With HSE06, we obtain for KTlS2 (space group I4/mcm) a magnetic moment of 0.0 μB per atom.

With r²SCAN+rVV10, we obtain for Tl2Sb2S (space group R3m) a magnetic moment of 0.0 μB per atom.